1. Hf3ZrSe8 (Amm2), -1.5% biaxial strain in the (001) plane: DFT-PBEsol cell volume per atom 22.6 Å^3/atom
2. rock-salt lanthanum monotelluride: DFT-PBE lattice parameter along the a axis 6.480 Å, ρ_calc 6.505 g/cm^3, average nearest-neighbor distance 3.240 Å; vs experiment: a = 6.42 Å (NaCl structure, X-ray powder diffraction), density 6.68 g/cm³ (cubic, theoretical density)
3. rhombohedral ordered In₀.₄Al₀.₆P₀.₄As₀.₆ (No. 160): AM05 (remark: doubtful: it includes the strain energy of another functional's geometry) heat of formation -0.32 eV/atom
4. ordered GaTe₀.₂₅Se₀.₂₅S₀.₅, sheet: DFT-PBEsol (remark: doubtful) electron affinity 3.78 eV
5. trigonal ordered Hg₀.₅Zn₀.₅Se (No. 156): PBE+D3(BJ) (remark: doubtful: it includes the strain energy of another functional's geometry) heat of formation -0.37 eV/atom
6. orthorhombic ordered Mg₀.₃₇₅Cd₀.₂₅Zn₀.₃₇₅Se (No. 35): PBE+D3(BJ) calculated lowest direct bandgap 1.483 eV
7. trigonal InGa₂BSb₄ (No. 156): DFT-PBE (remark: without LO-TO splitting) highest Γ-point phonon frequency 506 cm-1
8. ordered Hf₀.₅Zr₀.₅Se₂, sheet, uniaxial ΔL/L_0 = +1.2% along the in-plane direction orthogonal to a shortest lattice vector: DFT-PBEsol (remark: doubtful) m_e* 0.30 m_0
9. rhombohedral CdMnSe₂ (No. 160): DFT-PBEsol (remark: not the ground state) cell volume per atom 26.6 Å^3/atom
10. zinc-blende hafnium carbide, uniaxially strained by +1.5% along [001]: HSE06@PBE calculated E_gap 0.95 eV
11. Sr2TiTaO6 (P4/mmm), +4.5% shear strain between [110] and [001]: PET-OMat-S (machine-learned potential) total energy per atom referenced to zero strain 6.325 meV atom⁻¹, shear stress σ_s 3.492 GPa
12. InGaAl2N4 (Pm), -2.4% biaxial strain in the (010) plane: DFT-PBEsol lattice parameter along the a axis 5.127 Å, b 3.281 Å, c-axis lattice parameter 5.481 Å, ρ_calc 5.306 g/cm^3, average nearest-neighbor distance 1.904 Å, shortest N nearest-neighbour distance 1.844 Å
13. cubic Y₄Co₇Ge₆ (No. 229): DFT-PBE heat of formation -0.55 eV/atom
14. orthorhombic CoAgSi₂ (No. 31), external pressure of 3 GPa: DFT-PBEsol N(E) within ~0.2 eV of E_F 0.392 states/eV per atom
15. tetragonal ordered In₀.₅Al₀.₅N (No. 115): PBE+D3(BJ) direction-averaged hole mass m_h (harmonic mean) 0.343 m_0, isotropic shear modulus μ (Hill approximation) 78.64 GPa, polycrystalline Young's modulus (Hill) 202.6 GPa, elastic constant C11 295.4 GPa, elastic constant C12 54.97 GPa
16. monoclinic ordered Sn₀.₅Ge₂Si₀.₅N₄ (No. 12), biaxial ε_∥ = +1.2%, (010) plane: PET-OMAD-S (machine-learned potential) total energy per atom referenced to zero strain 4.959 meV atom⁻¹, average in-plane normal stress (+ tensile, − compressive) 6.244 GPa